DFT results

formula, symmetry, case, theory, remark, result, experiment
ordered In0.5Ga0.5As, "R-3m, no. 166", -, RPA@r2SCAN, -, energy difference ΔE with respect to the P4/mmm ordered configuration -31.02 meV per atom, -
AgZnNbO4, "I-4, no. 82", -0.75% biaxial strain in the (001) plane, HSE, -, calculated energy gap 3.73 eV, -
SrRuO3 (SRO), "Pnma, no. 62", +2.25% shear strain between [010] and [100], GGA-PBEsol, -, nearest-neighbor distance averaged over all atoms 2.073 Å; minimum distance from Ru to its nearest neighbors 1.974 Å; maximum distance from Ru to its first-shell neighbors 1.985 Å, -
ZrO2 (zirconia), "P42/nmc, no. 137", +2.25% shear strain between [100] and [001], GGA-PBEsol, doubtful, hole effective mass (harmonic mean over directions) 1.545 mₑ, -
ilmenite-type LiNbO3, R-3, -, HSE, -, calculated energy gap 5.61 eV, LiNbO3 (R3c): band gap 4.0 eV (approximate)
Pt3Tl7, "Im-3m, no. 229", -, MACE-MPA-0 (machine-learned potential), -, Voigt–Reuss–Hill shear modulus 15.50 GPa; Hill Young's modulus EH 42.15 GPa; elastic stiffness constant C11 68.57 GPa; elastic stiffness constant C12 40.94 GPa; elastic stiffness constant C44 16.73 GPa; Poisson's ratio (Voigt–Reuss–Hill average) 0.360, -
Mn2Zr2CSi2, "I4/mmm, no. 139", -, GGA-PBEsol, -, elastic stiffness constant C44 84.74 GPa; Poisson's ratio (Voigt–Reuss–Hill average) 0.244; isotropic aggregate VP 7.469 km s⁻¹; transverse sound velocity vt of the polycrystalline aggregate 4.348 km s⁻¹; ΘD (elastic) 601.8 K, -
SrWO4, I41/amd, on the lattice of BaWO4, GW (G0W0@r2SCAN), -, calculated minimum direct energy gap 7.054 eV, -
MoFeIrGe, "F-43m, no. 216", -, PET-OMat-S (machine-learned potential), not the ground state, cell volume per atom 14.0 A^3/atom, -
Be2Si2BiAs3, "C2, no. 5", -, GGA-PBEsol, -, average electron effective mass 0.28 mₑ, -
ordered CdSe0.25Te0.75, "P3m1, no. 156", -, SevenNet-0 (machine-learned potential), -, Voigt–Reuss–Hill shear modulus 9.77 GPa; Hill Young's modulus EH 26.85 GPa; elastic stiffness constant C11 48.74 GPa; elastic stiffness constant C12 30.82 GPa; elastic stiffness constant C13 26.78 GPa; elastic stiffness constant C33 55.50 GPa, -
HfTi2S4Se2, "P-3m1, no. 164", -, HSE06+D3(BJ), -, calculated energy gap 0.49 eV, -
Zr3AlN, Cmcm, +2% uniaxial strain along [010], DFT-LDA, -, average DOS within approximately ±0.2 eV of the Fermi level 0.660 states/eV per atom; total energy per atom referenced to zero strain 3.400 meV per atom; uniaxial tensile stress (negative in compression) 3.021 GPa, -
Nb3AlN2, "P63/mmc, no. 194", -, r²SCAN, -, average DOS within approximately ±0.4 eV of the Fermi level 0.572 states/eV per atom; Voigt–Reuss–Hill shear modulus 96.61 GPa; Hill Young's modulus EH 252.5 GPa; elastic stiffness constant C11 313.9 GPa; elastic stiffness constant C12 168.3 GPa; elastic stiffness constant C13 161.9 GPa, -
Y4SbTe3S, Cm, -, GGA-PBEsol, -, formation energy -1.52 eV atom⁻¹, -
TlSbSe2, "R-3m, no. 166", -, GGA-PBEsol, -, formation energy -0.34 eV atom⁻¹, -